According to DFT-PBEsol, Ti(Ga) (site 3 of 3) in Ga3AlNAs3 (space group Pmm2) (sublattice concentration 1/12) has a substitution energy of -1.57 eV.

At the DFT-PBEsol level, P(N) in MgZr3N (magnesium zirconium nitride) (space group Pm-3m) (sublattice concentration 1/8) shows a substitution energy of 2.70 eV.

According to SCAN+rVV10, Pt substituting for Ni (12-fold site) in Ni4GeSi (space group P4mm) (1 in 16) (remark: doubtful: it includes the strain energy of another functional's geometry) has a substitution energy of 0.09 eV.

According to MS-B86bl, Ga(Au) in In-Au-Sn compound In2Au2Sn (space group P-3m1) (sublattice concentration 1/12) (remark: doubtful: it includes the strain energy of another functional's geometry) has a substitution energy of 0.53 eV.

According to DFT-r2SCAN, Co(Ni) (next to 11 Ni and 1 Ta) in Ta-Ni compound TaNi8 (space group I4/mmm) (sublattice concentration 1/24) has a substitution energy of 0.16 eV.

According to DFT-PBEsol, Sb(Ta) (site 1 of 3) in 4Ha-TaSe2 (sublattice concentration 1/12) (remark: doubtful: it includes the strain energy of another functional's geometry) has a substitution energy of 3.65 eV.

According to DFT (LDA), Tl(Al) (site 2 of 2) in In4GaAl3P8 (indium gallium aluminum phosphide) (space group Cm) (sublattice concentration 1/6) (remark: doubtful: it includes the strain energy of another functional's geometry) has a substitution energy of 1.67 eV.

According to rVV10, I substituting for Se (site 1 of 2) in Mo2S3Se (space group R3m) (1 in 6) (remark: doubtful: it relaxed to a cell whose proportions differ from the given one's by over 8%) has a substitution energy of 1.38 eV.

At the BLYP level, Cd(Pd) (site 1 of 5) in MgPd14Sb (magnesium palladium antimonide) (space group P4/mmm) (sublattice concentration 1/28) (remark: doubtful: it includes the strain energy of another functional's geometry) shows a substitution energy of -1.17 eV.

At the r²SCAN+rVV10 level, Ga(Nb) in B-Nb2O5 (space group C2/c) (sublattice concentration 1/8) (remark: doubtful: it includes the strain energy of another functional's geometry) shows a substitution energy of 7.57 eV.

According to DFT (LDA), Al(Si) (site 10 of 10) in SnSi10C (space group Pm) (sublattice concentration 1/40) (remark: doubtful: it includes the strain energy of another functional's geometry) has a substitution energy of 0.87 eV.

According to BEEF-vdW, P substituting for C (next to 4 Si) in WSi2C3 (space group P3m1) (1 in 12) (remark: doubtful: it includes the strain energy of another functional's geometry) has a substitution energy of 1.06 eV.

At the DFT-PBEsol level, Ag(Au) in Pt-Pd-Au compound PtPd2Au (space group C2/m) (sublattice concentration 1/9) shows a substitution energy of -0.05 eV.

At the DFT-PBEsol level, Al(Ge) in CoNiGe4 (cobalt nickel germanide) (space group Fmmm) (sublattice concentration 1/16) shows a substitution energy of -0.57 eV.

At the DFT (LDA) level, Hg(Ga) in Ba-Ga-Al compound BaGaAl (space group P4/nmm) (sublattice concentration 1/8) (remark: doubtful: it includes the strain energy of another functional's geometry) shows a substitution energy of -0.29 eV.

At the DFT-HSE06 level, Tl substituting for Cd in Cu2CdSiS2Se2 (space group C2) (1 in 4) (remark: doubtful: it includes the strain energy of another functional's geometry) shows a substitution energy of 1.54 eV.